| Compound | Space group | System | Functional | Remark | Result |
|---|---|---|---|---|---|
| Hg1 O2 Pd1 | No. 12 | O vacancy | the study of a defect in DD-RSH-CAM (with r2SCAN+rVV10's lattice and size correction) | - | defect's acceptor level by DD-RSH-CAM, above the valence-band top 1.83 eV; distance of the anion vacancy's deepest level from a band edge, by DD-RSH-CAM 0.53 eV |
| Li3 Nd1 O1 Se1 Te1 | No. 129 | N substituting for O | the study of a defect in DD-RSH-CAM (on r2SCAN+rVV10's structures) | 4f levels left out | defect's acceptor level by DD-RSH-CAM, above the valence-band top 0.31 eV; defect's deepest level by DD-RSH-CAM, from the nearer band edge 0.31 eV |
| La3Bi5O8I8 | Cmm2 | Pb on Bi's site | the study of a defect in DD-RSH-CAM (with r2SCAN+rVV10's lattice and size correction) | - | defect's acceptor level by DD-RSH-CAM, above the valence-band top 0.40 eV; defect's deepest level by DD-RSH-CAM, from the nearer band edge 0.40 eV |
| O6 Sn5 | No. 14 | H interstitial | the study of a defect in DD-RSH-CAM (with r2SCAN+rVV10's lattice and size correction) | - | defect's acceptor level by DD-RSH-CAM, above the valence-band top 2.05 eV; defect's deepest level by DD-RSH-CAM, from the nearer band edge 0.45 eV; interstitial hydrogen's donor level below the conduction-band bottom, by DD-RSH-CAM 0.45 eV; formation energy of interstitial H⁺ at the valence-band top, from H2 gas, by DD-RSH-CAM -0.45 eV |
| Ag2InGaTe2Se2 | C2 | Se vacancy | the study of a defect in DD-RSH-CAM (with r2SCAN+rVV10's lattice and size correction) | - | defect's acceptor level by DD-RSH-CAM, above the valence-band top 1.32 eV; distance of the anion vacancy's deepest level from a band edge, by DD-RSH-CAM 0.53 eV; defect's donor level by DD-RSH-CAM, below the conduction-band bottom 0.99 eV |